{"compound": "Si(100)-(2×1) with one OH and one H per dimer, all OH on the same side of the dimer row", "system": "reaction O-H* + O-MoO2Cl* → (O)2MoO2* + HCl (later ligand exchange; following O-H* + MoO2Cl2 → O-MoO2Cl* + HCl; the grafted Mo is bonded to one O of the surface), 1.18 nm² cell", "method": "transition-state theory on rev-vdW-DF2//r²SCAN+rVV10", "remark": "r2SCAN+rVV10 missed its lab check on barriers", "log10 of the rate constant of crossing the barrier in s⁻¹ (100 °C)": 2.2, "log10 of the rate constant of crossing the barrier in s⁻¹ (200 °C)": 4.2, "log10 of the rate constant of crossing the barrier in s⁻¹ (300 °C)": 5.5, "log10 of the rate constant of crossing the barrier in s⁻¹ (400 °C)": 6.5}
{"compound": "hexagonal carborundum", "space_group": "P63mc, #186", "system": "4H polytype, in compression along [2-1-10], other stresses relaxed", "method": "RPBE", "remark": "past the first instability in r2SCAN", "true compressive stress (at 18% compressive strain) [GPa]": 124.5, "true compressive stress (at 18.6% compressive strain) [GPa]": 125.8, "true compressive stress (at 19% compressive strain) [GPa]": 126.4, "true compressive stress (at 19.3% compressive strain) [GPa]": 126.4, "true compressive stress (at 20% compressive strain) [GPa]": 127.8, "true compressive stress (at 20.5% compressive strain) [GPa]": 125.2}
{"compound": "rhombohedral Pd3Tl2Se2", "space_group": "R-3m, #166", "system": "r2SCAN structure", "method": "DFT-HSE06", "mean Fermi velocity [×10⁵ m/s]": 5.23}
{"compound": "rutile TiO2 with 1 Ti replaced by Hf in a supercell of 8 formula units", "system": "(001) film at 0% biaxial strain, space group C2/m", "method": "HSE06 on r²SCAN+rVV10 geometries", "remark": "not checked against measurements", "calculated band gap [eV]": 3.54}
{"compound": "amorphous InGaZnO4", "system": "O atom (bonded to 2 In and 2 Zn; 3.97 Å from the defect) at interstitial H (charge +1; as a hydroxyl; nearest metals Zn at 2.3 Å, Zn at 2.3 Å, Zn at 2.5 Å, In at 2.6 Å and Ga at 2.9 Å)", "method": "DFT-r2SCAN", "remark": "such values missed their lab check; a learned potential made the glass", "quadrupole coupling C_Q of ¹⁷O [MHz]": 3.04, "field-gradient asymmetry η": 0.77}
{"compound": "initial intermediate in aqueous-phase Nb–O bond breaking by H3PO4 in the NbO(OH)2–ONbO(OH)2 cluster model of Nb2O5", "system": "3 further explicit waters, etchant at 1 mol/L, a path on which the metal first binds the new group; at this point: with the bond whole and a new group other than water on the metal", "method": "B3LYP-D4/C-PCM", "Nb-O distance (bond to the leaving group) [Å]": 1.944}
{"compound": "cubic scandium trialuminide", "space_group": "Pm-3m, #221", "system": "freestanding 0.71-nm-thick (111)-oriented thin film, 3 atomic layers, with 3.5 Cl atoms/nm² adsorbed in an ordered layer on the top face", "method": "DFT-r2SCAN", "remark": "this method missed its lab check on elements' work functions", "work function (mean of the top and bottom faces) [eV]": 4.37}
{"compound": "gas-phase reaction SnMeCl3 → SnCl3 + Me", "method": "PBE0-D3(BJ)", "Sn-C distance to the leaving ligand in the reactant [Å]": 2.114, "total Wiberg-Mayer bond order to the leaving ligand": 0.87, "relaxed force constant of the bond that breaks [N/m]": 227, "Bader charge on the leaving ligand in the reactant [e]": -0.24, "electronic dissociation energy to unrelaxed fragments [kJ/mol]": 315}
{"compound": "TaN(10-11) surface reaction Ta(NH)F2* → TaNF2* + H* (ε phase, N-terminated slab)", "method": "RPBE//rev-vdW-DF2", "remark": "this method puts whole depositions too far uphill", "reaction energy (each species adsorbed separately) [eV]": -0.67}
{"compound": "atomic O adsorbed on α-cristobalite SiO2(101) with 4.9 Si-H per nm²", "system": "coverage 0.61 per nm², reacted: OH (with H from the surface, on Si)", "method": "rev-vdW-DF2//r²SCAN+rVV10", "remark": "not checked against measurements; other products may be lower", "reactive adsorption energy from the gas (negative if exothermic) [eV]": -6.51}
{"compound": "amorphous Si3N4, surface groups: 4.3 NH2/nm² + 4.3 NH/nm²", "system": "dimethylbis(methylcyclopentadienyl)hafnium adsorbed on a full inhibitor layer of acetic acid (bound by AcOH + NH2* → C2H3O2* + NH3; 4.3 per nm²), 1.16 nm² cell", "method": "HSE06-D3(BJ)//r²SCAN+rVV10", "remark": "not checked against measurements; one patch of a glass that a learned potential made; the slab has a lower form", "molecular adsorption energy (negative if bound) [eV]": -0.99}
{"compound": "gallium mononitride", "system": "F interstitial defect paired with substitutional Li on the Ga site, in its lowest form at each charge", "method": "DFT-HSE06", "remark": "not checked against measurements", "lowest principal value of the elastic dipole (positive if it expands the crystal) (charge -2, Fermi level at the valence band top) [eV]": 8.8, "middle principal value of the elastic dipole (positive if it expands the crystal) (charge -2, Fermi level at the valence band top) [eV]": 10.9, "highest principal value of the elastic dipole (positive if it expands the crystal) (charge -2, Fermi level at the valence band top) [eV]": 19.2}
{"compound": "aqueous germanium–hydrogen bond oxidation in the GeH(SiH3)(OH)–H cluster model of SiGe with HO2⁻ as the oxidizing agent", "system": "3 further explicit waters, etchant at 1 mol/L, multistep oxidation", "method": "ωB97M-V/SMD//B3LYP-D4", "remark": "this method missed its lab check", "Gibbs energy of the reactant complex relative to the separated reactants (25 °C) [kJ/mol]": 13.9, "Gibbs energy of the intermediate relative to the separated reactants (adduct, 25 °C) [kJ/mol]": 16.7, "Gibbs energy of the product complex relative to the separated reactants (25 °C) [kJ/mol]": -364.0}
{"compound": "a-SiBCN (8 at.% H, Si28B24N54C8H10 supercell)", "system": "one CH4 molecule, at one cell's bottleneck, in a ring of 4 Si, 3 B and 7 N atoms, centred 1.54 Å from the nearest atom of the undisturbed glass, closest contact H to B 1.56 Å", "method": "r²SCAN+rVV10", "remark": "the glass is a bond-switching model; for the intact gas, which may also react with the glass", "length of the hop over the barrier [Å]": 6.6, "largest net move of an atom of the glass in the hop over the barrier [Å]": 0.6, "barrier of that single hop from its shallower side (at coarser settings) [eV]": 3.08, "barrier of that single hop from its deeper side (at coarser settings) [eV]": 3.57}
{"compound": "dissociative electron ionization of gaseous Li(allyl) to Li⁺, an allyl radical and 2 electrons", "method": "B2GP-PLYP-D3(BJ)//ωB97X-D3(BJ)", "remark": "not checked against measurements", "thermochemical threshold energy at 0 K [eV]": 7.58}
{"compound": "polar orthorhombic (Pca21) Hf0.5Zr0.5O2 with Ce on 12.5% of the cation sites", "system": "(001) film at +2% biaxial strain, one quasi-random Hf14Zr14Ce4O64 cell, single domain, axis 1 the long one and 3 along the polarization as counted from fluorite", "method": "r²SCAN+rVV10", "remark": "not checked against measurements", "elastic constant C11 [GPa]": 239, "elastic constant C22 [GPa]": 358, "elastic constant C33 [GPa]": 340, "elastic constant C23 [GPa]": 114, "elastic constant C13 [GPa]": 74, "elastic constant C12 [GPa]": 79}